Simulation summary

With HSE06, we obtain for LiYGa4 (P-6m2) (r2SCAN structure) a mean Fermi velocity of 6.72 ×10⁵ m/s. With r2SCAN, we obtain for an O vacancy near the interface of nitrided SiO2 on Si(001) (0.2 Å into the amorphous SiO2 from interface 1, total charge 0, reaction: Si-Si + H2 → Si-H + H-Si) (remark: one path at one site in one model; an end point may not be fully relaxed; only H's modes are counted; not checked against measurements) a zero-point correction to the forward barrier (with hydrogen) of -0.120 eV, a zero-point correction to the forward barrier (with deuterium) of -0.085 eV, a zero-point correction to the reverse barrier (with hydrogen) of -0.186 eV, a zero-point correction to the reverse barrier (with deuterium) of -0.131 eV, a zero-point correction to the reaction energy (with hydrogen) of 0.066 eV and a zero-point correction to the reaction energy (with deuterium) of 0.047 eV.